Computed values

CaBaOSe in No. 186 was studied in SevenNet-0 (machine-learned potential), where its K0 equals 44 GPa.

Sn2CuSb in No. 166 was studied in DFT-PBEsol, where its K0 equals 68 GPa.

CaCsSb in No. 129 was studied in DFT-PBEsol, where its K0 equals 19 GPa.

magnesium orthogermanate in No. 164 was studied in PET-OMat-S+D3(BJ) (machine-learned potential), where its K0 equals 114 GPa. Experiment gives Mg2GeO4 (phase not stated) a bulk modulus of 179 GPa.

CuPd2Cd in No. 225 was studied in DFT-HSE06, where its K0 equals 129 GPa.

LaScPt2Zn in I-4m2 was studied in PET-OMAD-S (machine-learned potential), where its K0 equals 104 GPa.

Mg2Zn3CdSe6 in P1 was studied in DFT-PBEsol, where its K0 equals 56 GPa.

Cd2Si2AsSb3 in No. 5 was studied in PET-OMat-S (machine-learned potential), where its K0 equals 45 GPa.

In4Al2AsP5 in P3m1 was studied in DFT-PBEsol, where its K0 equals 70 GPa.

ZnHg3Se2STe in No. 8 was studied in Stillinger-Weber (force field), where its K0 equals 57 GPa.

Within DFT-HSE06, RhKCs2H6 in No. 225 is found to have a K0 of 22 GPa.

Al3PdIr2 in No. 123 was studied in DFT-PBEsol, where its K0 equals 214 GPa.

Within SevenNet-0 (machine-learned potential), In2Co in No. 123 is found to have a K0 of 95 GPa.

Within MACE-MPA-0 (machine-learned potential), Zr2CSb in No. 194 is found to have a K0 of 157 GPa.

GaTi4O2S in No. 187 was studied in MACE-MPA-0 (machine-learned potential) (remark: doubtful: it relaxed to a cell whose proportions differ from the given one's by over 8%), where its K0 equals 152 GPa.

Within MACE-MPA-0 (machine-learned potential), Pt2PdBaO6 in No. 65 is found to have a K0 of 138 GPa.

Within DFT-HSE06, Al2ZnCr in No. 119 (remark: doubtful: a missing or small moment may come from starting with too little spin, or none) is found to have a K0 of 137 GPa.

Within DFT-PBEsol, ScBS3 in No. 12 is found to have a K0 of 85 GPa.

TiAl2SrO6 in No. 148 was studied in rigid-ion Morse (force field), where its K0 equals 104 GPa.

Within DFT-HSE06, CdZnPtRh in No. 47 is found to have a K0 of 164 GPa.

Within PET-OMat-S (machine-learned potential), CaAg3Ga2 in P6/mmm is found to have a K0 of 67 GPa.

Within PET-OMat-S (machine-learned potential), BaSrBiAsO6 in R3 is found to have a K0 of 123 GPa.

Within DFT-PBEsol, GePb2Te3 in P-3m1 is found to have a K0 of 48 GPa.

Within DFT-PBEsol, NiFe2Mn2 in No. 107 (remark: doubtful) is found to have a K0 of 200 GPa.